- Pd$_3$Ba (R$\bar{3}$m, No. 166), ion: H, by: interstitial, directions: 1: a learned potential (on structures that it relaxed and DFT didn't) migration barrier for interstitial H along the easiest path, by a learned potential 0.39 eV